r2SCAN on r2SCAN+rVV10 geometries gives a surface O atom (bonded to H and 2 Al; donating an H bond to O; 2.6 Å below the adsorbate-free surface's top heavy atom) beside intact adsorbed SiMeCl3 on amorphous Al2O3 with 7.2 OH per nm² (coverage 0.90 per nm²) (remark: one small patch, and a learned potential made the glass; the surface is metastable, as it has a lower form; at best metastable, as a reacted form is lower; a bond of the surface opens) a ground-state Bader charge of O of -1.57 e and a Bader charge on core-ionised O, counting the hole's positive charge of -0.94 e.

r2SCAN on r2SCAN+rVV10 geometries predicts that a surface O atom (bonded to 3 Hf, and to Hf of the adsorbate; 1.3 Å below the adsorbate-free surface's top heavy atom) beside the adsorbed product of the step O-H* + Hf(NEtMe)4 → O-Hf(NEtMe)3* + HNEtMe on hydroxylated monoclinic HfO2(-111), with 2.3 terminal OH and 2.3 bridging OH per nm² (coverage 0.76 per nm²) (remark: the product may have lower forms) has a ground-state Bader charge of O of -1.37 e and a Bader charge on core-ionised O, counting the hole's positive charge of -0.84 e.